Simulation summary

detailed balance with unit sticking on optB88-vdW//rev-vdW-DF2 gives EtCpH adsorbed on Co/Si-terminated CoSi2(110) (EtCpH: 1-ethylcyclopentadiene) (remark: the same calculation in rev-vdW-DF2 missed its lab check on binding energies) a log₁₀ of the desorption rate coefficient in s⁻¹ at 200 °C of 3.2, a log₁₀ of the desorption rate coefficient in s⁻¹ at 300 °C of 6.1 and a log₁₀ of the desorption rate coefficient in s⁻¹ at 400 °C of 8.2.
HSE06 on r²SCAN geometries predicts that germanium on the gallium sublattice at a threading edge dislocation with b = 1/3⟨11-20⟩ in gallium nitride GaN (No. 186) (Burgers vector 1/3⟨11-20⟩, line along [0001], glide plane (1-100), core structure: 5/7 ring, one defect per 10.4 Å of line) (remark: not checked against measurements) has a stable q (core site, E_F 51% of the way from VBM to CBM) of 1 e, a most stable charge state in the bulk with the Fermi level 51% of the way up the gap of 1 e and a (+1/-1) transition level above the bulk valence band maximum for the defect at the dislocation core of 2.13 eV.
r²SCAN predicts that interstitial molecular O2 in low-density amorphous InGaZnO4 (ρ = 5.53 g/cm³) (q = 0, O2 (triplet), no M–O bonds (M = metal)) (remark: a learned potential made the glass) has an interatomic distance in the O–O bond of 1.204 Å, a highest harmonic vibrational frequency of the defect atoms (host fixed) of 1613 cm-1 and a mean Bader charge on those oxygen atoms of -0.01 e.
PBEsol ΔSCF on r²SCAN+rVV10 geometries predicts that a C atom (in C2H7Si; bonded to 3 H and Si; one of 2 alike) of reacted SiHMe3 (split into C2H7Si (on Al and N) and CH3 (on Al)) on bare AlN(10-10) (coverage 1.08 per nm²) (remark: not checked against measurements; other products may be lower) has a core-level C 1s binding-energy shift (relative to C bonded to 3 H and Si in gaseous SiHMe3) of -0.78 eV.
HSE predicts that substitutional Sb on the Ba site (Sb_Ba) in tetragonal TiBaO3 (atoms exchanged with reservoirs of the pure elements) (remark: the perfect host is probably unstable at 0 K; not checked against measurements) has a formation energy (E_F = E_g/2) of 3.68 eV, a favoured charge state with the Fermi energy at the middle of the band gap of 1 e, a formation energy at the VBM for charge state +3 of 0.75 eV and a formation energy at the VBM for charge state +1 of 2.00 eV.
r²SCAN + one-dimensional multiphonon theory with HSE06 coupling predicts that substitutional N on the O site (N_O) in alpha-quartz SiO2 (No. 154) (spin-polarized, total moment 1 μB at charge state 0 and 0 μB at charge state -1) (remark: other routes probably dominate; such values missed their lab check badly, and real capture can be far faster) has a σ_n (direct multiphonon, 300 K, q = 0) of 2.8e-23 cm².
vdW-DF2 predicts that HfCl4 adsorbed on bare Ru(0001) (coverage 0.99 per nm², intact) (remark: the same calculation in r2SCAN+rVV10 missed its lab check) has an adsorption energy (negative if bound) of -1.42 eV.
r²SCAN+rVV10 gives a vacuum-separated HfO2 (001) slab containing 8 cation planes and constructed from the non-centrosymmetric orthorhombic structure (space group Pca2_1) (c as polar axis, both surfaces F-substituted, each with 2 × (2 F for one O) per 26 Å², P+ and P− faces as cut) (remark: not checked against measurements; the film left that phase as it relaxed, and what it became depends on the search) an average M–F_2c bond length on the positive polar face of 2.10 Å, an average Bader charge on F atoms bonded to 2 cations at the positively polarized surface of -0.74 e, an average M–O_3c bond length on the positive polar face of 2.06 Å and an average Bader charge on O atoms bonded to 3 cations at the positively polarized surface of -1.28 e.
transition-state theory with Eckart tunneling on PW6B95-D3(BJ)//ωB97X-D3(BJ) predicts that the gas-phase protolysis Rh(CH2CHCH2)3 + N2H4 → Rh(CH2CHCH2)2(NH2NH) + CH3CHCH2 (remark: the same calculation in ωB97M-V missed its lab check on rates) has a log10 rate constant (cm3 molecule-1 s-1, 100 °C, high-P limit) of -24.6, a log10 rate constant (cm3 molecule-1 s-1, 200 °C, high-P limit) of -22.7, a log10 rate constant (cm3 molecule-1 s-1, 300 °C, high-P limit) of -21.3 and a log10 rate constant (cm3 molecule-1 s-1, 400 °C, high-P limit) of -20.3.
PBEsol + transition-state theory with r²SCAN vibrations gives intermetallic HfAl (No. 63) (Hf-rich by 0.2 at.%) (remark: the same calculation in r2SCAN missed its lab check on diffusion in compounds; a lower path may exist) a diffusion activation energy Q of Hf along [010] for net transport, not tracer diffusion, at 300 °C of 3.50 eV, a log10 of the mass-transport (non-tracer) diffusion coefficient of Hf along the b axis in cm²/s at 100 °C of -51.0, a log10 of the mass-transport (non-tracer) diffusion coefficient of Hf along the b axis in cm²/s at 300 °C of -34.5 and a log10 of the mass-transport (non-tracer) diffusion coefficient of Hf along the b axis in cm²/s at 400 °C of -30.0.
rev-vdW-DF2//r²SCAN+rVV10 gives tricarbonyl(2,3-dimethylbutadiene)ruthenium adsorbed on a full inhibitor layer of acetylacetone (enol) (bound by Hacac → C5H7O2* + ½ H2; 2.7 per nm²) on clean Cu(111) (1.48 nm² surface unit cell) (remark: not checked against measurements; the inhibitors move aside, over an unknown barrier) a ΔE_ads for the molecularly adsorbed state (negative = stable) of -0.45 eV.
r²SCAN gives an Ir substitutional (Ir_C) in diamond (C) (charge state +1) a radial distance R of the 4 nearest C atoms from Ir of 1.83 Å and a radial force constant k_r between Ir and each of its 4 nearest C neighbours of 33.7 eV/Å².